DFT results

We ran DFT (PBEsol) on CaScS2 in P6_3/mmc (same cell size and shape as CaYS2) and found that its D(E) averaged from about 0.2 eV below to about 0.2 eV above E_F is 0.478 states/eV per atom. We ran rSCAN on Ti4SiC2Sb in P-6m2 and found that its D(E) averaged from about 0.2 eV below to about 0.2 eV above E_F is 0.495 states/eV per atom. We ran DFT (r2SCAN) on BaLa2Cu in P4mm and found that its D(E) averaged from about 0.2 eV below to about 0.2 eV above E_F is 1.270 states/eV per atom, its ⟨v_F⟩ is 2.899 10⁵ m/s, its intraband plasma frequency ω_p (isotropic average) is 3.391 eV, its unscreened plasma energy in the basal plane is 3.458 eV, its free-carrier plasma energy in the c direction is 3.253 eV and its directionally averaged resistivity–mean free path product is 16.67 10⁻¹⁶ Ω m². We ran r2SCAN+SOC on Ta2Nb2CN in Imm2 and found that its D(E) averaged from about 0.2 eV below to about 0.2 eV above E_F is 0.718 states/eV per atom. When Mg3Ir2RhIn3 in P-62m is calculated with r2SCAN+SOC, the D(E) averaged from about 0.2 eV below to about 0.2 eV above E_F is 0.443 states/eV per atom. We ran HSE12 on LaCu4 in I4/mmm and found that its D(E) averaged from about 0.2 eV below to about 0.2 eV above E_F is 0.354 states/eV per atom. We ran TM on SrCaPt2Ga in Imm2 (-0.5% biaxial strain in the (010) plane) and found that its D(E) averaged from about 0.2 eV below to about 0.2 eV above E_F is 0.404 states/eV per atom. When LaTaNi2Ge2 in P-3m1 is calculated with MS0, the D(E) averaged from about 0.2 eV below to about 0.2 eV above E_F is 0.691 states/eV per atom. We ran r2SCAN-L on PtTe2 in P-3m1 (+1% uniaxial strain along [11-20]) and found that its D(E) averaged from about 0.2 eV below to about 0.2 eV above E_F is 0.400 states/eV per atom, its ⟨v_F⟩ is 4.775 10⁵ m/s, its E(ε) − E(0) is 0.777 meV per atom and its uniaxial stress (tension positive) is 0.935 GPa. We ran hybrid DFT (HSE06) on BaPdSn in P6_3/mmc (same cell size and shape as BaCuSn) and found that its D(E) averaged from about 0.2 eV below to about 0.2 eV above E_F is 0.894 states/eV per atom. We ran DFT (LDA) on Ni2SnSb in P-6m2 and found that its D(E) averaged from about 0.2 eV below to about 0.2 eV above E_F is 0.485 states/eV per atom and its ⟨v_F⟩ is 6.636 10⁵ m/s. When ScCu3 in Fm-3m (same cell size and shape as ScZn3) is calculated with HISS, the D(E) averaged from about 0.2 eV below to about 0.2 eV above E_F is 0.522 states/eV per atom and the ⟨v_F⟩ is 6.722 10⁵ m/s.